At the transition-state theory on r²SCAN+rVV10 level, the reaction [CHO2]* + HfCl4 → Cl* + [CHO2]HfCl3* at a full inhibitor layer of HCOOH (bound by HCOOH + OH* → CHO2* + H2O; 6.7 per nm²) on amorphous HfO₂ surface bearing 6.7 OH groups per nm² (surface cell area 1.19 nm², p = 10 Pa) (remark: not checked against measurements; from a constrained structure, not a true saddle; in the adsorbed product the ligand only bridges to the surface; no saddle was found; one patch of a glass that a learned potential made; the product can fall back, so it assumes a further step that takes 1 s; with estimated vibrations) shows a log10 of the net rate per site in s⁻¹, ignoring competing reactions (150 °C) of 0.7, a log10 of the net rate per site in s⁻¹, ignoring competing reactions (250 °C) of -1.9 and a log10 of the net rate per site in s⁻¹, ignoring competing reactions (350 °C) of -3.8. At the transition-state theory on optB88-vdW//r²SCAN+rVV10 level, the reaction O-[C3H9Si]* + Cu(dmap)2 → O-Cu(dmap)* + [C3H9Si]dmap (Cu(dmap)2 = bis(1-dimethylamino-2-propoxo)copper) at a full inhibitor layer of (dimethylamino)trimethylsilane (bound by SiMe3(NMe2) + H* → SiC3H9* + C2H7N; 2.8 per nm²), less one molecule per cell, on amorphous SiO2 with 4.1 OH per nm² (1.45 nm² cell, gas at 10 Pa) (remark: not checked against measurements; an unconfirmed saddle; one patch of a glass that a learned potential made; the slab has a lower form; with estimated vibrations) shows a log10 of the net rate per site in s⁻¹, ignoring competing reactions (150 °C) of -14.7, a log10 of the net rate per site in s⁻¹, ignoring competing reactions (250 °C) of -11.8 and a log10 of the net rate per site in s⁻¹, ignoring competing reactions (350 °C) of -10.4. According to transition-state theory on optB88-vdW//r²SCAN+rVV10, the reaction CCTBA → Co2(CO)5(C6H10)* + CO* (CCTBA = dicobalt hexacarbonyl tert-butylacetylene) at a full inhibitor layer of butanethiol (bound by BuSH → C4H9S* + ½ H2; 5.6 per nm²) on clean TiN (100) facet (surface cell area 1.78 nm², p = 10 Pa) (remark: not checked against measurements; from a constrained structure, not a true saddle; its electronic state is in doubt; the final products' energy is unknown; the reference layer relaxed to a lower form; with estimated vibrations) has a log10 of the net rate per site in s⁻¹, ignoring competing reactions (150 °C) of -72.7, a log10 of the net rate per site in s⁻¹, ignoring competing reactions (250 °C) of -59.2 and a log10 of the net rate per site in s⁻¹, ignoring competing reactions (350 °C) of -50.1. At the transition-state theory on optB88-vdW//r²SCAN+rVV10 level, the reaction [C4H11O3Si]H* + HfCp(NMe2)3 → [C4H11O3Si]Hf(C5H5)(NMe2)2* + HNMe2 (HfCp(NMe2)3 = (cyclopentadienyl)tris(dimethylamido)hafnium) at a full inhibitor layer of butyltrihydroxysilane (bound by Si(nBu)(OH)3 → SiC4H11O3* + ½ H2; 5.4 per nm²), less one molecule per cell, on bare copper(111) (surface cell area 1.48 nm², p = 10 Pa) (remark: not checked against measurements; from a constrained structure, not a true saddle; the final products' energy is unknown; the reference layer relaxed to a lower form; with estimated vibrations) shows a log10 of the net rate per site in s⁻¹, ignoring competing reactions (150 °C) of -23.9, a log10 of the net rate per site in s⁻¹, ignoring competing reactions (250 °C) of -19.9 and a log10 of the net rate per site in s⁻¹, ignoring competing reactions (350 °C) of -17.1. According to transition-state theory on r²SCAN+rVV10, the reaction C4H11O3Si* + H2O → Si(nBu)(OH)3 + OH* at a full inhibitor layer of butyltrihydroxysilane (bound by Si(nBu)(OH)3 → SiC4H11O3* + ½ H2; 5.1 per nm²) on bare ruthenium(0001) (surface cell area 1.57 nm², p = 10 Pa) (remark: this method missed its lab check on layers' densities and losses; a lower path may exist; an upper limit) has a log10 of the net rate per site in s⁻¹, ignoring competing reactions (150 °C) of -5.9, a log10 of the net rate per site in s⁻¹, ignoring competing reactions (250 °C) of -3.9, a log10 of the net rate per site in s⁻¹, ignoring competing reactions (350 °C) of -3.2 and a log10 of the net rate per site in s⁻¹, ignoring competing reactions (450 °C) of -2.6.